We ran PBEsol on the (110) surface plane of cubic YAgCuIn (F4̄3m) (t_film = 7.1 Å) and found that its work function is 3.84 eV.

When hexagonal Sc₃Hf₃MnTeSe (P6̄) is calculated with PBEsol+DMFT, the largest lasting moment of a d shell in the paramagnet is 0.539 μB, the largest instantaneous moment of a d shell is 1.976 μB and the mass enhancement of the quasiparticles is 1.158.

We ran PBEsol on a neutral niobium-site vacancy in tetragonal ScSi₂NbO₈ (I4̄) (48-atom supercell) and found that its net spin moment of the cell is 5 μB and its largest spin moment on one atom is 0.733 μB.

When substitutional molybdenum on the vanadium site in TiAl3-type VPd₃ (dopant: Mo, 12.5%) is calculated with r2SCAN, the density of states within about 0.4 eV of the Fermi level is 0.843 states/eV per atom, the spin polarisation near the Fermi level is 36.07 %, the net spin moment of the cell is 9.367 μB and the largest spin moment on one atom is 1.644 μB.

We ran HSE06 on a free-standing 2D crystal of In₆Ga₂TeSe₇ (remark: doubtful) and found that its ionization potential is 6.25 eV.

We ran HISS on the (001) surface plane of orthorhombic Ta₂W (Cmcm) (t_film = 9.2 Å) and found that its work function is 5.16 eV.

We ran PBEsol on tetragonal CrPd₁₄Ag (P4/mmm) and found that its density of states within about 0.4 eV of the Fermi level is 1.368 states/eV per atom, its spin polarisation near the Fermi level is 19.67 % and its largest spin moment on one atom is 2.768 μB.

We ran r2SCAN on the neutral phosphorus self-interstitial in triclinic Y₆As₂PTe₃ (P1̄) (36-atom supercell) and found that its largest shift of a host atom is 1.036 Å.

We ran r2SCAN on the neutral zirconium self-interstitial in triclinic HfZrTiPd₄As₄ (P1) (33-atom supercell) and found that its largest shift of a host atom is 0.132 Å.

When trigonal Zr₂Sn₄S₅ClSe₆ (P3m1) (pair in the middle configuration) is calculated with mBEEF (remark: doubtful: it includes the strain energy of another functional's geometry), the interaction energy of the pair (negative for attraction) is 0.204 eV.

We ran r2SCAN on Mn substituting for Ni (site 3 of 3) in La2Ni3P4 (P-4m2) (1 in 12) and found that its lattice constant a is 4.038 Å, its lattice constant c is 9.308 Å, its mean distance from the doped site to its 4 nearest neighbours is 2.378 Å and its change in volume per atom is 1.206 %.

We ran PBEsol on the (010) surface plane of monoclinic LiLa₂ReO₆ (P2₁/c) (t_film = 5.7 Å) and found that its theoretical smallest direct gap is 0.999 eV.